Simulation summary

- dissociative step Si2H6* → 2 SiH3* on the Si-terminated CoSi2(111) slab precovered to 9.9 Cl nm⁻², periodic surface cell of 1.12 square nanometres: optB88-vdW//rev-vdW-DF2 (remark: the same calculation in rev-vdW-DF2 missed its lab check on clean surfaces' barriers; the layer has a lower arrangement that the search missed; the surface itself rearranges; the layer rearranges into a higher form than its reference, and a lower one may exist; may include a further rebuilding of the surface; no saddle, and the path may rise further) maximum energy along the proposed reaction path, relative to the gas-phase reactant 3.83 eV
- B impurity in the Σ19 (116)[1-10] symmetric tilt boundary of bcc tungsten, at interstitial sites, 3.23 atoms nm⁻² of solute: r²SCAN + Landauer transport (remark: this method missed its lab check on pure metals' clean boundaries; the functionals differ widely on the added resistance; may not be converged) solute contribution to the specific grain boundary resistance -0.070 fΩ m², RA product 1.23 fΩ m², mean electron reflection probability 51.9 %, G/A (Landauer) 0.4222 ×10¹⁵ S/m²
- nitrogen vacancy near the interface of silicon (001) with Si2N2O, distance to interface 1 = 2.4 Å, in a-Si2N2O, Si coordination number 3: HSE06 (remark: one site in one model; this method missed its lab check) A_iso(29Si) of the atom with the highest spin population, q = 0 -628.1 MHz
- CH3 adsorbed on Si-terminated NbSi2(10-12) precovered with 13.7 Si per nm², 1.53 nm² cell: rev-vdW-DF2 (remark: the surface itself rearranges; the layer rearranges into a higher form than its reference, and a lower one may exist; the layer has a lower arrangement that the search missed) q_Bader(ads) -0.63 e, adsorption-induced work function change -0.13 eV, highest harmonic vibrational frequency of the adsorbate 3019 cm⁻¹